Computed values

With DFT-PBEsol, we obtain for CuAu-I-type PdMn a magnetization M of 0.0 μ_B/atom.
Calculations on PbPd2Mn (Fm-3m) (under biaxial strain of +2.4% in the (001) plane, other dimensions fixed) with DFT-PBEsol yield a magnetization M of 1.1 μ_B/atom.
With DFT (LDA), we obtain for Ni9W2Cr (P-3m1) a magnetization M of 0.4 μ_B/atom.
With r2SCAN-L, we obtain for NiIrMnMo (Pmmm) (remark: doubtful) a magnetization M of 0.4 μ_B/atom.
Calculations on GdKPo2 (P63/mmc) with PBEsol+SOC yield a magnetization M of 1.7 μ_B/atom.
Calculations on CoFe7 (R-3m) with DFT-HSE06 yield a magnetization M of 2.8 μ_B/atom.
With r2SCAN+rVV10, we obtain for L12 Ni3Fe (Pm-3m) (-2% uniaxial strain along [110]) a magnetization M of 1.3 μ_B/atom. When unstrained Fe0.25Ni0.75 (Pm-3m) is measured, the saturation moment per atom is 1.22 μB (single crystal, 300 K, atomically ordered, volume magnetization).
With DFT-r2SCAN, we obtain for CoAu2Ba2O2Se2 (I4/mmm) (at the lattice parameters of Ba2Ag2CoO2Se2) (remark: doubtful: a control may not isolate what it is meant to, or may not be quite as described) a magnetization M of 0.3 μ_B/atom.